1. glassy SiNH (atomic ratio Si:N:H = 66:20:14, 2.401 g/cm3): r2SCAN+rVV10 (remark: a learned potential made the glass) Young's modulus E 123.267 GPa, bond length averaged over all bonds 2.122 angstrom, per-atom formation energy -0.183 eV per atom, hydrostatic pressure P 0.808 GPa
2. glassy Al0.73Si0.16Ti0.11Ox: r2SCAN+rVV10 (remark: a learned potential made the glass) clamped-ion relative permittivity 2.91, ε_static 9.14